First-principles data

BEEF-vdW gives GaBr2I [P-1] (at 8 GPa) a lowest zone-center optical phonon frequency (negative if imaginary) of 42.20 cm^-1. GGA-PBEsol predicts that LuAu2AgGa2 [P-3m1] has a lowest zone-center optical phonon frequency (negative if imaginary) of 42.23 cm^-1.